| Formula | Space group | System | Method | Remark | Result |
|---|---|---|---|---|---|
| gaseous WMe6 | - | - | PBE0-D3(BJ) | - | dipole moment 1.41 D; HOMO energy -6.98 eV; calculated HOMO-LUMO gap 4.88 eV; zero-point energy 569.4 kJ/mol; standard entropy at 298 K 455 J/(mol K); harmonic wavenumber of the strongest infrared band 511 cm-1 |
| gaseous Mn2(CO)10 | - | name: dimanganese decacarbonyl | ωB97M-V//ωB97X-D3(BJ) | - | Mn 3d share of the extra electron's orbital in the relaxed anion 45 %; C 2p share of the extra electron's orbital in the relaxed anion 27 %; O 2p share of the extra electron's orbital in the relaxed anion 13 %; C 2s share of the extra electron's orbital in the relaxed anion 9 %; share of the extra electron's orbital in the relaxed anion that lies outside the free atoms' occupied shells 6 %; root-mean-square radius of the extra electron's orbital in the relaxed anion 2.3 Å |
| intermediate in the aqueous oxidation of the Si-Ge bond of Si(GeH3)2(OH)-GeH3 (a cluster model of SiGe) by HO2⁻ | - | 3 further explicit waters, etchant at 1 mol/L, multistep oxidation; at this point: adduct | B3LYP-D4/C-PCM | - | Si-Ge distance (bond to the leaving group) 2.425 Å |
| *AlBrI → *AlBr + *I on Al3Ta(110) (Al-terminated) | - | - | harmonic transition-state theory on RPBE//rev-vdW-DF2 | the surface itself rearranges | log10 of the backward rate constant in s⁻¹ (300 °C, per site at unit coverages) 11.5 |
| acid dissociation [In(HO2)(H2O)5]²⁺ ⇌ [In(HO2)(OH)(H2O)4]⁺ + H⁺ in water | - | ligand, in any protonation state: peroxide | ωB97M-V/SMD//B3LYP-D4 with 12 explicit outer waters plus a DLPNO-CCSD(T) correction found without them | the same calculation in ωB97M-V/SMD missed its lab check; the method's mean absolute error on like measurements is 1.9 log units | pKa at 25 °C 4.4 |
| the aqueous cleavage of the Si-N bond of SiF3-NHSiH3 (a cluster model of silicon nitride) by HF with acetic acid | - | 3 further explicit waters, etchant at 1 mol/L, its parts already together, associative path | ωB97M-V/C-PCM//B3LYP-D4 | this method missed its lab check; the change with temperature is unreliable; ωB97M-V's Si-N barriers are far below those from measured etch rates | log10 of the Eyring rate per bond in s⁻¹ (80 °C, 1 mol/L of preassociated etchant) 4.3 |
| a-InGaZnO4 at a low density of 5.24 g/cm³ | - | Zn atom (with a share of the trapped electrons; neighbours O at 1.92, 1.95 and 2.41 Å; nearest metal Ga at 2.57 Å; 1.67 Å from the defect) at an O vacancy (charge 0; the missing O was bonded to 1 In, 2 Ga and 1 Zn; nearest metals Zn at 1.7 Å, Ga at 1.8 Å, Ga at 1.9 Å, In at 2.5 Å and Zn at 3.7 Å) | r2SCAN ΔSCF | not checked against measurements; a learned potential made the glass | core-level Zn 2p binding-energy shift (relative to its element's mean in the defect-free film) 0.09 eV |
| V3B2 | P4/mbm, #127 | r²SCAN geometry | r2SCAN + Boltzmann transport with a constant mean free path | this method missed its lab check | apparent carrier density from the size of the mean Hall coefficient at 295 K 2.31 ×10²² cm⁻³; Hall mobility at 295 K per nm of mean free path 1.96 cm²/(V s) |
| decomposition of adsorbed Sc(CH3CH(CH2)CH3)Cl2 to adsorbed ScCl2 and CH3CH(CH2)CH3 species on the Al/Sc-terminated (111) surface of Al3Sc | - | - | harmonic transition-state theory on rev-vdW-DF2 | this method missed its lab check on barriers; an earlier saddle may be higher | log10 of the forward rate constant in s⁻¹ (200 °C) 10.2; log10 of the forward rate constant in s⁻¹ (300 °C) 10.5; log10 of the forward rate constant in s⁻¹ (400 °C) 10.8; log10 of the backward rate constant in s⁻¹ (300 °C, per site at unit coverages) 11.8 |
| amorphous SiO2 with 4.1 Si-CH3 per nm² | - | F atom (bonded to C of the surface) of reacted XeF2 (split into Xe (with no bond to the surface), CH3F (with CH3 from the slab, with no bond to the surface) and F (on Si)), coverage 0.69 per nm² | PBEsol ΔSCF on r2SCAN+rVV10 geometries | its lab check passed, but had no case like this; one small patch, and a learned potential made the glass; other products may be lower | core-level F 1s binding energy (from the vacuum level of the adsorbate-free surface, calibrated to one measured line) 691.39 eV |
| Al(CH3)3Cl* + Ti(CH3)Cl2* → Ti(CH3)2Cl2* + Al(CH3)2Cl* on Al3Ti(110) (Al termination) | - | - | harmonic transition-state theory on RPBE//rev-vdW-DF2 | an adsorbate has partly split; the saddle is only one stage's, and another may be higher; DFT didn't follow the whole path | log10 of the backward rate constant in s⁻¹ (300 °C, per site at unit coverages) 7.8 |
| aqueous cleavage of the Hf-O bond of Hf(OH)3-OTi(OH)3 (a cluster model of doped or mixed HfO2) by water | - | 3 extra explicit H2O, pure water, hydrolysis reaction | ωB97M-V/SMD//B3LYP-D4 | this method missed its lab check; includes the metal's uptake of water; the metal may hold too few waters; forms with a further bridge, which can be much lower, were left out | Gibbs energy of the reactant complex relative to the separated reactants (25 °C) -59.4 kJ/mol; Gibbs energy of the transition state relative to the separated reactants (Hf-O breaks, 25 °C) 17.1 kJ/mol; Gibbs energy of the product complex relative to the separated reactants (25 °C) -25.1 kJ/mol |
| gaseous Ga(OH)3⁺ | - | doublet, cation of: trihydroxogallium | ωB97X-D3(BJ) | - | shortest Ga-O distance (center to ligand) 1.713 Å; longest Ga-O distance (center to ligand) 1.833 Å; smallest O-Ga-O angle 77 degrees; largest O-Ga-O angle 148 degrees |
| reaction S(NH2)2(g) + e⁻ → H2NS⁺(g) + NH2⁻(g) + e⁻ | - | - | r2SCAN-D4//ωB97X-D3(BJ) | not checked against measurements | thermochemical threshold energy at 0 K 10.72 eV |
| dimerized 2×1 (100) surface of Si0.5Ge0.5 with one hydrogen atom chemisorbed on each dimer atom | - | band of the rock of CH3 bonded to Si (mixed with the antisymmetric Si-C stretch of CH3 bonded to Si; the 3rd highest in wavenumber of 3 such; 3 modes per cell) at the reacting site after the step Si-H* + SiMe3(NMe2) → Si-SiMe3* + HNMe2, simulation cell of 1.2 nm² | DFT (PBEsol) | not checked against measurements; one random arrangement of the alloy; the product may have lower forms | infrared intensity (per cell, field normal to the surface) 0.2 km/mol |
| Si | - | C_Si-N_Si pair, minimum-energy configuration at every charge state | r2SCAN meta-GGA | - | lowest principal value of the elastic dipole (positive if it expands the crystal) (charge -1, Fermi level at the valence band top) -32.4 eV; middle principal value of the elastic dipole (positive if it expands the crystal) (charge -1, Fermi level at the valence band top) -32.4 eV; highest principal value of the elastic dipole (positive if it expands the crystal) (charge -1, Fermi level at the valence band top) -3.6 eV |
| amorphous In-Ga oxide (In:Ga = 1:1) | - | O atom (bonded to 2 In and 2 Ga; 3.44 Å from the defect) at interstitial H (charge +1; as a hydroxyl; nearest metals In at 2.6 Å, Ga at 2.8 Å, In at 2.8 Å, Ga at 3.0 Å and Ga at 3.0 Å) | HSE06 on r2SCAN geometries | such values missed their lab check; a learned potential made the glass | quadrupole coupling C_Q of ¹⁷O 4.31 MHz |
| surface reaction Rh(CH2CHCH2)(CO)2(ads) + H(ads) → Rh(CO)2(ads) + CH3CHCH2(ads) on Al/Rh-terminated RhAl(110) | - | - | harmonic transition-state theory on optB88-vdW//rev-vdW-DF2 | the same calculation in rev-vdW-DF2 missed its lab check on barriers; the saddle is only one stage's, and another may be higher; DFT didn't follow the whole path | log10 of the forward rate constant in s⁻¹ (200 °C, per site at unit coverages) 4.5; log10 of the forward rate constant in s⁻¹ (300 °C, per site at unit coverages) 6.0; log10 of the forward rate constant in s⁻¹ (400 °C, per site at unit coverages) 7.0; log10 of the backward rate constant in s⁻¹ (300 °C, per site at unit coverages) 4.1 |
| gas-phase reaction GaF3(SMe2) → GaF3 + Me2S | - | - | r2SCAN-D4//PBE0-D3(BJ) | this method missed its lab check | bond dissociation enthalpy at 298 K 135.8 kJ/mol |
| the reaction OOH* → O2* + H* on Cu(111) | - | - | harmonic transition-state theory on r2SCAN+rVV10//rev-vdW-DF2 | the same calculation in rev-vdW-DF2 missed its lab check on barriers | log10 of the forward rate constant in s⁻¹ (200 °C) 0.5; log10 of the forward rate constant in s⁻¹ (300 °C) 2.7; log10 of the forward rate constant in s⁻¹ (400 °C) 4.2; log10 of the backward rate constant in s⁻¹ (300 °C, per site at unit coverages) 5.2 |
| reaction chd* → cyclo[CH2CHCHCHCHCH]* + H* on Si-terminated tetragonal WSi2(112) | - | chd: 1,3-cyclohexadiene | rev-vdW-DF2 | this method missed its lab check | activation barrier from the adsorbed reactant 1.41 eV; energy of the transition state relative to the gas-phase reactant -0.72 eV |
| β-Sn symmetric tilt GB (rotation axis [1-10], GB plane (111)) | - | - | r2SCAN meta-GGA | not checked against measurements | work of cleaving the perfect crystal on the boundary's planes 1.05 J/m² |
| beta-Si3N4 | P63/m | Au on Si's site, net spin 2 μB at charge +1 and 1 μB at charge 0 | HSE06 hybrid DFT | the spin is unsure; such energies were too low in their lab check | vertical emission energy if radiative (electron capture at charge +1) 4.79 eV; vertical photoionization energy (hole release from charge +1) 0.98 eV |
| Mn + Xe system (two neutral atoms in free space) | - | for the lowest state found, signed by the polarity of the xenon end | scalar-relativistic r2SCAN | - | dipole moment (3.5 Å apart) 1.21 D; dipole moment (3.75 Å apart) 0.75 D |